1. SrAu3 [R-3m], (11-20) surface, 11.7 Å film: GGA-PBEsol computed bandgap 0.00 eV
2. ZnMn2C, (11-20)-oriented film, thickness: approx. 8 Å, indexing: ordered cell, substitution: Cu for outermost Mn: HSE total magnetic moment per atom 0.78 μB per atom